At the r2SCAN meta-GGA level, BaSiN2 (Cmce) shows a minimum site-exchange energy of two unlike atoms of 9.39 eV. At the r2SCAN meta-GGA level, Ca2ZnP2 (#36) shows a minimum site-exchange energy of two unlike atoms of 2.48 eV.